DFT results

* CoNiSi2Zr (I-4m2), -1% uniaxial strain along [001]: DFT (LDA) calculated electronic band gap 0.00 eV